Calculated properties

1. amorphous In-Ga mixed oxide with a molar In-to-Ga ratio of 1:1, O atom (bonded to 2 In and 1 Ga; 3.00 Å from the defect) at interstitial H (charge +1; as a hydroxyl; nearest metals In at 2.4 Å, Ga at 2.4 Å, Ga at 2.5 Å, In at 2.6 Å and In at 3.8 Å): r2SCAN (remark: not checked against measurements; a learned potential made the glass; without the cell's charged background, about 0.2 eV higher per unit of positive charge; with the core hole its sign may differ) O 1s binding energy shift in the initial-state approximation, relative to the O mean in the pristine film -0.12 eV, ΔE$_{B}$(O 1s, initial state) with respect to the same site in the defect-free cell 0.12 eV
2. an O vacancy with added H near the interface of amorphous Al2O3 on amorphous SiO2, 5.2 Å into the amorphous Al2O3 from interface 1: r2SCAN (remark: one site in one model; includes a wider rearrangement of the stack; its depth differs with its charge; not checked against measurements) binding energy (positive if bound) relative to interstitial H 2.1 Å into the amorphous Al$_{2}$O$_{3}$, Fermi level at the CBM of amorphous Al$_{2}$O$_{3}$ -0.58 eV
3. corundum (Al$_{2}$O$_{3}$), calcium-vacancy pair (CaAl–VAl), charge -2, atom: Ca with 7 O at 2.12 to 2.89 Å, part of the defect: PBEsol ΔSCF on r²SCAN geometries (remark: such values missed their lab check, which had only other elements) Ca 2p XPS chemical shift vs. Ca on the Al site (q = -1) 0.61 eV
4. hexafluoroacetylacetone (enol) adsorbed on fluorinated rutile SnO2(110), with 4.7 terminal F and 4.7 bridging F per nm², coverage 0.78 per nm², intact: r²SCAN+rVV10 (remark: the gap nearly closes, so it's sensitive to the cell and method) shortest hydrogen bond donated by the adsorbate's O-H group, H···F distance 2.02 Å, largest O-H bond length change, adsorbed minus free molecule -0.022 Å
5. zinc-blende BN, cobalt replacing boron (CoB), charge 0, spin 1, about Cs symmetry, nucleus: B with 4 N at 1.55 to 1.58 Å, 2.58 Å from the atom with the most spin, mean of 2 alike: HSE06 ¹¹B nuclear quadrupole coupling eQV_zz/h -0.21 MHz, asymmetry of the EFG tensor 0.75, net spin within the atom's Voronoi cell 0.002 electrons
6. otherwise H-passivated Ge(001)-2×1 surface, reaction BCl2* + H* → BCl* + HCl(g) (elimination from an adsorbed fragment; the group's Cl leaves with the other site's H, and its B atom bonds to that site) at neighbouring atoms of two dimers in one row (Ge-BCl2 and Ge-H), 2.56 nm² cell: transition-state theory on rev-vdW-DF2//r²SCAN+rVV10 (remark: not checked against measurements; a higher saddle may lie on the way) log10 of the rate constant in s⁻¹ at 300 °C -6.5, log10 of the rate constant in s⁻¹ at 400 °C -3.5, log10 of the rate constant in s⁻¹ at 500 °C -1.3
7. Ti$_{2}$AlC in P6$_{3}$/mmc, hexagonal, zirconium diffusion by exchange with a vacancy, on Al's site, paired with a vacancy of Al: optB86b-vdW on r²SCAN geometries (remark: not checked against measurements; an upper bound; activation energies built on it missed their lab check) activation energy for migration within the (001) plane 0.85 eV, peak energy of the highest impurity–vacancy exchange step, measured from the most strongly bound impurity–vacancy pair 0.52 eV
8. V_O–2H complex near the interface of a-HfO$_{2}$ on a-InGa$_{3}$Zn$_{2}$O$_{8}$, 0.7 Å into the amorphous InGa3Zn2O8 from interface 1: r2SCAN (remark: one site in one model; the passivant doesn't stay bonded at the defect; this method missed its lab check) O-H bond length, charge state +4 0.991 Å, harmonic O-H stretch wavenumber, charge state +4 3193 cm-1, anharmonic O-H stretch vibration wavenumber, q = +4 2832 cm-1, harmonic vibrational frequency of the O-D stretch, charge +4 2325 cm-1, anharmonic O-D LVM wavenumber, q = +4 2137 cm-1
9. a-In–Ga–Zn–O with cation ratio In:Ga:Zn = 1:4:1, O atom (neighbours Ga at 1.81 Å (which has 4 O), Zn at 1.92 Å (4 O), Zn at 1.97 Å (4 O); 2.63 Å from the defect) at an O vacancy (charge +2; the missing O was bonded to 2 Ga and 2 Zn; nearest metals Ga at 2.0 Å, Zn at 2.4 Å, Ga at 2.8 Å, Zn at 2.9 Å and Zn at 3.3 Å), 1 eV broadening, energy scale calibrated to ZnO's measured peak: r²SCAN with half a core hole (remark: such values missed their lab check; a learned potential made the glass) O K-edge XANES peak energy (peak 5 of 6) 542.3 eV, O K-edge XANES peak energy (peak 6 of 6) 545.5 eV
10. the reaction AlH(CH3)2* → AlH(CH3)* + CH3* on Al/Co-terminated CoAl(110) precovered with 14.3 Al per nm², 0.91 nm² cell: r²SCAN+rVV10//rev-vdW-DF2 (remark: the same calculation in rev-vdW-DF2 missed its lab check on clean surfaces' barriers; it may split as it lands; the slab's lower magnetic state isn't used) activation energy from the adsorbed reactant 0.15 eV
11. [WO(OH)₃(H₂O)₂](aq) + C₆H₆O₂ ⇌ [WO(C₆H₄O₂)(OH)(H₂O)₂](aq) + 2 H₂O, ligand, in any protonation state: catecholate: r²SCAN-D4/SMD//B3LYP-D4 with no outer waters (remark: not checked against measurements, and ωB97M-V/SMD's mean absolute error on binding constants is 9.3 log units) log10 equilibrium constant (25 °C) 5.7
12. amorphous Al3O3N, reaction Al-O + HCl → Al-Cl + H-O of one molecule with one Al-O bond, at one 1.76 Å bond picked as typical, with the attacked Al bonded to 2 O and 2 N, and the leaving O to 3 Al at angles of 93° and 137° to the bond: r²SCAN+rVV10 (remark: a learned potential made the glass; other bonds change too; the attacked bond doesn't fully break) zero-point energy (ZPE) contribution to the transition state energy, referenced to the isolated molecule and the empty glass 0.06 eV, ZPE-corrected minus uncorrected reaction energy (both measured from the free gas and the empty glass) 0.17 eV
13. amorphous In-Zn mixed oxide with a molar In-to-Zn ratio of 1:3, O atom (bonded to 1 In and 3 Zn at 1.94 to 2.11 Å), defect-free, quenched sample 6: LAK on r²SCAN geometries (remark: such values missed their lab check; a learned potential made the glass) C_Q(¹⁷O) 2.05 MHz
14. Ir in Fm$\bar{3}$m, cubic, manganese impurity atom on the (111) facet, unreconstructed, with the B step (close-packed, with a triangular microfacet), on the vicinal (332) surface with terraces 12.5 Å wide, one Mn per 8.1 Å of step: RPBE on rescaled PBEsol geometries (remark: the same calculation in r2SCAN+rVV10 missed its lab check; a single point with large forces left, so relaxing it would change the energy) E$_{terrace}$ − E$_{step}$ (total energies at the most stable site of each kind, positive if the step is preferred) 0.33 eV, shift in step-edge energy per unit length for terrace-to-step transfer of manganese -40 meV/Å, log₁₀(θ$_{step}$/θ$_{terrace}$) for the most favorable step and terrace sites in the dilute Boltzmann limit at 25 °C 5.6, log₁₀(θ$_{step}$/θ$_{terrace}$) for the most favorable step and terrace sites in the dilute Boltzmann limit at 200 °C 3.5, log₁₀(θ$_{step}$/θ$_{terrace}$) for the most favorable step and terrace sites in the dilute Boltzmann limit at 400 °C 2.5
15. three-N-backbonded Si dangling bond plus SH near the interface between Si$_{3}$N$_{4}$ and the polar faces of GaN, 1.0 Å into the amorphous Si3N4 from interface 2, the N face, (000-1), of GaN against Si3N4: HSE06 (remark: one site in one model; a metastable level; a lower structure may be missing; the passivant also bonds to other atoms; the passivant doesn't stay bonded at the defect; the defect moves or rebonds away from this site; this method missed its lab check) (+4/+3) charge transition level above the VBM of GaN 1.42 eV
16. m-ZrO$_{2}$, nitrogen-niobium pair (NO–NbZr), charge -1, spin 1/2, on the O site with 4 Zr at a mean 2.21 Å, about C1 symmetry, nucleus: Zr with 6 O at 2.07 to 2.31 Å and 1 N at 2.19 Å, 3.34 Å from the atom with the most spin: r²SCAN on HSE06 geometries net spin within the atom's Voronoi cell 0.019 electrons
17. protonolysis reaction TiH$_{2}$Br$_{2}$(g) + H$_{2}$(g) → TiH$_{3}$Br(g) + HBr(g): collision-limit rate theory on CCSD(T)//ωB97X-D3(BJ) (remark: the same calculation in ωB97M-V missed its lab check on rates; no saddle was found, and the real rate may be far lower) log10 of the upper-bound bimolecular rate constant in cm³/(molecule·s) at 100 °C (high-pressure limit) -37.2, log10 of the upper-bound bimolecular rate constant in cm³/(molecule·s) at 200 °C (high-pressure limit) -31.1, log10 of the upper-bound bimolecular rate constant in cm³/(molecule·s) at 300 °C (high-pressure limit) -27.1, log10 of the upper-bound bimolecular rate constant in cm³/(molecule·s) at 400 °C (high-pressure limit) -24.2
18. slab model of the tetragonal HfO$_{2}$ (101) surface (P42/nmc, free-standing, 6 cation layers), indexed on a 3.6 × 3.6 × 5.2 Å cell, with 2 H2O taken up on each face, doped with 1 Al for Hf and 1 interstitial H per 45 Å² cell, dopants in the second cation layer at the face with the lower vacuum level before doping: r²SCAN+rVV10 (remark: not checked against measurements; the doped film is only metastable; sensitive to the arrangement of H) vacuum-level step of the doped film minus that of the undoped film (each as the originally higher-level face minus the other) -0.15 eV
19. intermediate in the aqueous cleavage of the Si-Si bond of Si(OH)3-SiH2BH3⁻ (a cluster model of boron-doped silicon) by OH⁻, 3 further explicit waters, etchant at 1 mol/L, associative path; at this point: adduct: B3LYP-D4/C-PCM (remark: continuum solvation is poor at so high a charge) silicon–silicon separation along the bond to the leaving group 2.366 Å
20. substitutional aluminum (Al_Zr) near the interface in an amorphous ZrO$_{2}$-on-Al$_{2}$O$_{3}$ stack, both layers amorphous, 0.7 Å into the amorphous ZrO2 from interface 1, at a site bonded to 7 O: TASK (remark: one site in one model; a metastable level in HSE06; includes a wider rearrangement of the stack; involves a charge at which the stack's own anions bond to each other; not converged with the cell's size; the same calculation in HSE06 missed its lab check) (+1/0) charge transition level above the VBM of amorphous ZrO$_{2}$ 0.41 eV
21. elementary step SiHCl$_{3}$* → SiCl$_{3}$* + H* on the Si termination of Mo$_{3}$Si(110) at 11.8 nm⁻² N precoverage, 1.35 nm² cell: optB88-vdW//rev-vdW-DF2 (remark: the same calculation in rev-vdW-DF2 missed its lab check on clean surfaces' barriers; the surface itself rearranges; the layer rearranges into a lower form than its reference; the layer has a lower arrangement that the search missed; counts from the reactant's rearranged layer; may include a further rebuilding of the surface) activation energy from the adsorbed reactant 0.57 eV
22. freestanding (100)-oriented film of rocksalt MgO (Fm-3m, 7 cation layers thick), 3×3 cell, bare, doped with 1 Sr for Mg per 79 Å² cell, dopants in the middle layers: r²SCAN on r²SCAN+rVV10 geometries (remark: not checked against measurements) solution energy (taking up rock-salt SrO and giving off rock-salt MgO) 2.978 eV per Sr, unsigned change in vacuum-level step relative to the undoped film 0.00 eV
23. amorphous In-Zn mixed oxide with a molar In-to-Zn ratio of 1:5, O atom (neighbours Zn at 1.89 Å (which has 3 O), Zn at 1.98 Å (4 O), Zn at 2.13 Å (4 O), Zn at 2.15 Å (4 O); 1.61 Å from the defect) at an O vacancy (charge +2; the missing O was bonded to 4 Zn; nearest metals Zn at 1.9 Å, Zn at 1.9 Å, Zn at 2.1 Å, Zn at 2.3 Å and Zn at 3.4 Å): r²SCAN with a full core hole (remark: such values missed their lab check; a learned potential made the glass; includes a lasting rearrangement of the glass) ΔE$_{onset}$ (O K-edge XAS, relative to the same atom without the defect) 0.15 eV, O K-edge absorption centroid shift relative to the same atom without the defect -0.25 eV
24. bare (001) surface of monoclinic HfO$_{2}$, surface Hf atom (bonded to 6 O, and to N of the adsorbate; 1.1 Å below the adsorbate-free surface's top heavy atom) beside reacted SiMe3(NHSiMe3) (split into C3H10NSi (on Hf) and C3H9Si (on O)), coverage 0.95 per nm²: r²SCAN ΔSCF on r²SCAN+rVV10 geometries (remark: its lab check passed, but had no case like this; the surface is metastable, as it has a lower form; other products may be lower; less sure for a transition metal in a compound) Hf 4f7/2 core-level shift with respect to the substrate line -0.20 eV, Hf 4f7/2 XPS shift due to initial-state effects, measured from the substrate's own peak -0.20 eV, screening component of the substrate-referenced hafnium 4f7/2 binding-energy shift 0.00 eV